Task: estimate the RPBE on r²SCAN+rVV10 geometries result for single Hf atom on freestanding graphene with a H-terminated four-atom hole (one C and its three neighbours), one H on each of 6 rim atoms (remark: not checked against measurements; assumes that the spin changes freely; leaving the opening costs more).
Answer: permeation barrier across the sheet, referenced to the landing site 0.37 eV

Task: estimate the r²SCAN result for Hf₀.₅Zr₀.₅O₂:La,Ta (12.5 and 12.5 cat%, respectively) in the monoclinic P21/c phase (fully relaxed, single Hf₁₂Zr₁₂La₄Ta₄O₆₄ SQS) (remark: not checked against measurements).
Answer: shortest axis of the pseudocubic unit cell 5.186 Å, second-longest pseudocubic lattice parameter 5.276 Å and longest pseudocubic axis 5.348 Å

Task: estimate the r²SCAN+rVV10 result for antipolar orthorhombic HfO₂ (Pbca) with 3.12% of the cations replaced by Ta and 1.56% of the anions by N (fully relaxed, single Hf₃₁TaO₆₃N SQS).
Answer: effective CN of Ta 6.8, mean bond length at Ta sites 2.067 Å, effective CN of Hf 6.9, mean bond length at Hf sites 2.135 Å, effective CN of N 3.8 and mean bond length at N sites 2.102 Å

Q: What does r²SCAN-D4/SMD//B3LYP-D4 give for low-k OSG hydrolysis in water with H₃PO₄ assisting (cluster Si(OSiH₃)₂(CH₃)-OSiH₃, Si-O bond broken) (3 additional explicit H₂O, etchant at 1 mol L⁻¹, associative reaction path) (remark: this method missed its lab check; in ωB97M-V/SMD it lies below a neighboring minimum, so is no barrier from that side)?
A: The Gibbs free energy of the first transition state (Si-O bond formation and 2 H transfers) relative to the separated reactants at 25 °C is 97.3 kJ mol⁻¹.